Calculated properties

alpha-Ga2O3 [R-3c], Cu on Ga's site, neutral, 2 unpaired electrons, 1e20 defects/cm³, averaged over directions; r2SCAN + T-matrix and Boltzmann transport (remark: this method missed its lab check; leaves out scattering by the defect's spin or reorientation); lattice thermal conductivity at 300 K (free paths limited by boundaries to 20 nm) 5.91 W/(m K); lattice thermal conductivity at 300 K (free paths limited by boundaries to 100 nm) 9.19 W/(m K); lattice thermal conductivity at 300 K (free paths limited by boundaries to 1000 nm) 13.6 W/(m K)